Calculated properties

| formula | symmetry | system | functional | remark | result |
|---|---|---|---|---|---|
| Ga5P4As | R-3m | on the lattice of In5P4As | DFT-HSE06 | doubtful | electronic density of states near the Fermi level (within about 0.2 eV) 0.369 states/eV per atom |
| WC-type MoP | - | -1% biaxial strain in the (11-20) plane | DFT-r2SCAN | - | electronic density of states near the Fermi level (within about 0.2 eV) 0.378 states/eV per atom; Fermi velocity averaged over the Fermi surface 6.320 10⁵ m/s; strain energy per atom 4.440 meV/atom; half-trace of the in-plane stress tensor (compression negative) -4.960 GPa |
| B2 RhAl | Pm-3m | +0.75% biaxial strain in the (001) plane | AM05 | - | electronic density of states near the Fermi level (within about 0.2 eV) 0.313 states/eV per atom; Fermi velocity averaged over the Fermi surface 5.196 10⁵ m/s; strain energy per atom 1.645 meV/atom; half-trace of the in-plane stress tensor (compression negative) 2.796 GPa |
| HfSe3 | P21/m | -3% biaxial strain in the (001) plane | r²SCAN+D3(BJ) | - | electronic density of states near the Fermi level (within about 0.2 eV) 0.086 states/eV per atom; strain energy per atom 19.76 meV/atom; half-trace of the in-plane stress tensor (compression negative) -4.663 GPa |